DFT results

At the DFT (r2SCAN) level, Pr2ZrS5 in Pnma (at 600 K) shows a cubic-to-harmonic force ratio in percent at classical thermal displacements of 22, a percentage contribution of four-phonon processes to the scattering of heat-carrying phonons of 6 and a coherence contribution to lattice thermal conductivity in percent of 22.
According to DFT (r2SCAN), CuZnF4 in C2/c, No. 15 (at T = 300 K) has a cubic-to-harmonic force ratio in percent at classical thermal displacements of 21, a percentage contribution of four-phonon processes to the scattering of heat-carrying phonons of 15 and a coherence contribution to lattice thermal conductivity in percent of 18.